Crystal & Case & Theory & Remark & Result \\
\hline
SiHN(C(CH₃)(NCH₃))(CH₃) on Ru(101̄1) & - & RPBE//rev-vdW-DF2 & the same calculation in rev-vdW-DF2 missed its lab check; some starts fell apart, so it may be short-lived & reaction energy of formation from gaseous CH₄, NH₃, SiH₄ and H₂ 3.19 eV \\
interstitial O in amorphous In-Zn oxide (In:Zn = 1:5) & at a site where it rests at charge 0 as a peroxide ion, with O bonded to In at 2.16 Å, In at 2.21 Å, and O bonded to Zn at 1.97 Å, Zn at 2.00 Å, Fermi level at the conduction band minimum, against ½O2 & DD-PBE0 & a learned potential made the glass; not checked against measurements, and a related check on crystals missed; a single hole may be bound too weakly; one site in one model; a lower form of another sort isn't counted & E^f (q = -1) -0.08 eV \\
CH3NC(CH3)(O)NCH3 adsorbed on Ni(111) & - & r2SCAN+rVV10//rev-vdW-DF2 & the same calculation in rev-vdW-DF2 missed its lab check & reaction energy of formation from gaseous CH₄, NH₃, H₂O and H₂ 4.62 eV \\
ring fragment cyclo[CH₂CHCHCHCHCH] adsorbed on the Al-terminated Al₃Ti(110) facet & - & optB88-vdW//rev-vdW-DF2 & the same calculation in rev-vdW-DF2 missed its lab check & formation energy w.r.t. CH₄(g) + H₂(g) 5.93 eV \\
Si vacancy near the interface of SiO2 on Si(001) under 1.5% biaxial compression & 4-fold Si-coordinated site in Si, 7.7 Å away from interface 1, EF = EV(Si), μ from elemental Si & r²SCAN & one site in one model; not checked against measurements & defect formation energy E_f for q = +2 4.16 eV; defect formation energy E_f for q = +1 3.74 eV; defect formation energy E_f for q = 0 3.56 eV; defect formation energy E_f for q = -1 3.94 eV; defect formation energy E_f for q = -2 4.58 eV \\
CHCHCHCHC on tetragonal MoSi₂(112) with Si termination & - & rev-vdW-DF2 & this method missed its lab check; the surface itself rearranges & formation energy w.r.t. CH₄(g) + H₂(g) 5.08 eV \\
F dopant at the O site of amorphous In-Zn-O with cation ratio In:Zn = 2:1 & O site whose first shell was In (2.11, 2.14, 2.16 Å) and Zn (2.39 Å), electron chemical potential at the CBM, atomic chemical potentials set by ½F₂ and ½O₂ & HSE06 (relaxed in HSE06) & a learned potential made the glass; not checked against measurements; one site in one model & E^f (q = +1) -2.04 eV \\
O-site F dopant in amorphous InGaZnO (In/Ga/Zn = 5/1/6) & EF = E_CBM, chemical potentials from ½F₂ and ½O₂, O site with bonds of 1.90 Å to Ga, 1.97 and 2.12 Å to Zn and 2.11 Å to In before substitution & DD-PBE0 & a learned potential made the glass; not checked against measurements; one site in one model; includes a lasting rearrangement of the glass & E^f (q = -1) 0.83 eV \\
adsorbed CH₃NCH on the Si-terminated (011) surface of MnP-type RhSi (axis convention b < a < c) & - & r2SCAN+rVV10//rev-vdW-DF2 & the same calculation in rev-vdW-DF2 missed its lab check & formation energy E_f with respect to gaseous CH₄, NH₃ and H₂ 2.14 eV \\
F on O's site in amorphous In-Ga-Zn oxide (In:Ga:Zn = 3:1:1) & mean over sites, Fermi level at the conduction band minimum, against ½F2 and ½O2 & DD-PBE0 & a learned potential made the glass; not checked against measurements; some sites trap no further electrons & E^f (q = +1) -0.98 eV \\
CH₃CH(CH₃)NCHCHNC(CH₃)CH₃ adsorbate on the Ni/Si-terminated NiSi(111) facet & - & optB88-vdW//rev-vdW-DF2 & the same calculation in rev-vdW-DF2 missed its lab check; the surface itself rearranges & formation energy E_f with respect to gaseous CH₄, NH₃ and H₂ 5.53 eV \\
atomic Sc adsorbed on Sc/Si-terminated ScSi(010) (axes c < a < b) & - & optB88-vdW//rev-vdW-DF2 & the same calculation in rev-vdW-DF2 missed its lab check; the program warned about an electronic state & formation energy, Sc(s) reference 1.35 eV \\